Calculated properties

CdZnTeSe (I2_12_12_1) by r²SCAN → refractive indices for light polarised (along a) 2.685, refractive indices for light polarised (along b) 2.694, refractive indices for light polarised (along c) 2.665
SrPd2In5 (Immm) by r²SCAN → resistivity at 300 K 15.0 μΩ cm
barium aluminum phosphide Ba3Al2P4 (Pnma), electrons as charge carriers by HSE06 + spin-orbit coupling → highest power factor over relaxation time (300 K) 11 ×10¹⁰ W/(m K² s), highest power factor over relaxation time (600 K) 21 ×10¹⁰ W/(m K² s), highest power factor over relaxation time (900 K) 26 ×10¹⁰ W/(m K² s)
beta-YF3-type gadolinium trifluoride by r2SCAN and HSE06 → strongest infrared line 221 cm-1, strongest infrared line's intensity 330 km/mol, total infrared intensity 1178 km/mol, highest polar longitudinal frequency 496 cm-1
CaAlPO (Pmc2_1) by r²SCAN → mean longitudinal polar phonon 57 meV
Y3Ag3TeS8 (R-3m) by r²SCAN → highest mode slope 5.5 cm-1/GPa, highest mode Gruneisen parameter 1.07, least Gruneisen parameter of modes from 50 cm-1 -0.1, bulk modulus 57 GPa
B2AsP (I-42d), at T = 600 K by r²SCAN → lattice thermal conductivity 100 W/(m K), isotopically pure lattice thermal conductivity 100 W/(m K), lattice thermal conductivity in 100 nm grains 30 W/(m K), lattice thermal diffusivity 36 mm²/s, isochoric heat capacity 2.87 MJ/(m³ K), heat capacity weighted anharmonic linewidth percent of frequency 0.32
SmB3O6 (samarium metaborate) (C2/c) by r²SCAN → vibrational free energy (50 K) 113 meV/atom, vibrational free energy (100 K) 112 meV/atom, vibrational free energy (200 K) 106 meV/atom, vibrational free energy (298 K) 94 meV/atom, vibrational free energy (600 K) 32 meV/atom, vibrational free energy (1000 K) -98 meV/atom
Mg2GeS4 (Pnma), electrons by HSE06 + spin-orbit coupling → highest power factor over relaxation time (with a coefficient of at least 100 microvolt per K, 300 K) 7.5 ×10¹⁰ W/(m K² s)
MgO2 (magnesium peroxide) (Pa-3), at T = 600 K by r²SCAN → cubic forces at classical thermal displacements percent of harmonic 27, four phonon percent of heat carrying phonons scattering 15, tunnelling percent of conductivity 6
SrSnSiS4 (P21/m), electrons by r2SCAN + spin-orbit coupling → Seebeck coefficient at 900 K (doping 1e+18 per cm³) -678 μV/K, Seebeck coefficient at 900 K (doping 1e+19 per cm³) -479 μV/K, Seebeck coefficient at 900 K (doping 1e+20 per cm³) -281 μV/K, Seebeck coefficient at 900 K (doping 1e+21 per cm³) -86 μV/K
L21 TmCu2In by r²SCAN → plasma energy 5.2 eV, root mean square Fermi speed 0.72 ×10⁶ m/s, coupling weighted logarithmic mean phonon energy 11 meV, coupling weighted root mean square phonon energy 13 meV, lambda times mean square phonon energy 58 meV², phonon energy below which half of lambda lies 11 meV
Ag2In2GeSe6 (Cc), electrons as charge carriers by HSE06 + spin-orbit coupling → Seebeck coefficient at 900 K (doping 1e+18 per cm³) -435 μV/K, Seebeck coefficient at 900 K (doping 1e+19 per cm³) -245 μV/K, Seebeck coefficient at 900 K (doping 1e+20 per cm³) -99 μV/K
ordered TiGe0.5Si1.5 (C222_1), Ge(3d) photoemission peak, reference: germanium, in space group 227 by r²SCAN → binding energy from the Fermi level 28.63 eV, binding energy shift -0.73 eV, initial state part of the shift -0.40 eV, screening part of the shift -0.32 eV
Li4Ba3Sn8 (C2/m), electrons by r2SCAN + spin-orbit coupling (remark: The undoped crystal's own electrons and holes change the coefficient by 10 μV/K or more up to 10²⁰ per cm³ at 300 K, up to 10²¹ at 600 K and up to 10²¹ at 900 K, and the second set's often at heavier doping and lower temperature too. Those values hang on the overlap, and on giving electrons and holes the same relaxation time. r2SCAN can close a real gap. HSE06 gives these bands no gap) → highest power factor over relaxation time (300 K) 7.2 ×10¹⁰ W/(m K² s), highest power factor over relaxation time (600 K) 12 ×10¹⁰ W/(m K² s), highest power factor over relaxation time (900 K) 14 ×10¹⁰ W/(m K² s)
Ag2Cr2TiS6 (P-31m) by r²SCAN → mean on site force constant (Ag) 30 N/m, mean on site force constant (Cr) 167 N/m, mean on site force constant (Ti) 107 N/m, mean on site force constant (S) 128 N/m
Eu3(BO3)2 (C2/c), at T = 300 K by r²SCAN → lattice thermal conductivity (a) 2.8 W/(m K), lattice thermal conductivity (b) 2.9 W/(m K), lattice thermal conductivity (c) 2.5 W/(m K)
chromium hafnium sulfide Cr2HfS4 (C2/m) by r²SCAN → rms displacement at 298 K (S, a) 0.086 Å, rms displacement at 298 K (S, b) 0.085 Å, rms displacement at 298 K (S, c) 0.083 Å
NaLi2AcBi2 (P-3m1), at 300 K by r2SCAN+rVV10 → median free path (heat carriers) 69 nm, median speed (heat carriers) 1.6 km/s, median lifetime (heat carriers) 40 ps
lanthanum copper oxide LaCuO3 (Pbcm), at T = 600 K by r²SCAN → frequency below which heat is carried (50%) 56 cm-1, frequency below which heat is carried (90%) 178 cm-1
intermetallic YCuAl (P-62m) by r²SCAN → mean on site force constant (Y) 105 N/m, mean on site force constant (Cu) 78 N/m, mean on site force constant (Al) 93 N/m
half-Heusler ScRhTe, holes in the valence band by HSE06 + spin-orbit coupling → highest power factor over relaxation time (300 K) 4.9 ×10¹⁰ W/(m K² s), highest power factor over relaxation time (600 K) 18 ×10¹⁰ W/(m K² s), highest power factor over relaxation time (900 K) 37 ×10¹⁰ W/(m K² s)
RbLaSi(CN2)4 (I-4) by r²SCAN → mean on site force constant (Rb) 12 N/m, mean on site force constant (La) 186 N/m, mean on site force constant (Si) 613 N/m, mean on site force constant (C) 920 N/m, mean on site force constant (N) 554 N/m
magnesium manganese nitride MgMnN2 (R-3m) by r²SCAN → rms displacement along one axis at 0 K (Mg) 0.047 Å, rms displacement along one axis at 0 K (Mn) 0.035 Å, rms displacement along one axis at 0 K (N) 0.049 Å